DFT results

formula & space group & method & density of states within about 0.4 eV of the Fermi level [states/eV per atom] \\
\hline
Ta11Ru & C2/m & mBEEF & 1.058 \\